DFT results

| formula | space group | system | theory | result |
|---|---|---|---|---|
| (110) AgCu7 surface | P4/mmm | t_film = 3.7 Å | PBEsol | work function 4.76 eV |
| Sn3Ge3STe5 | P1 | neutral Sn vacancy (next to 6 Te), 24-atom cell, from the pure elements | vdW-DF3-opt2 | formation energy 0.99 eV |